* Cu5Au2Pd (P4/mmm, tetragonal), Hg substituting for Au (next to 12 Cu), 25% Hg doping: PBE density of states within about 0.4 eV of the Fermi level 0.287 states/eV per atom
* CdAsP (I212121, orthorhombic): PBEsol density 5.244 g/cm³, mean distance to the nearest neighbour 2.417 Å, lattice constant a 4.548 Å, lattice constant b 7.530 Å, lattice constant c 8.075 Å, mean distance from As to its 4 nearest neighbours 2.517 Å
* (010)-oriented Zn2HgCdS4 surface (Cm, monoclinic), film 3.9 angstroms in thickness: PBEsol electron affinity 3.8 eV
* GaAl5In2As5N3 (Pm, monoclinic): PBEsol volume 18 Å³/atom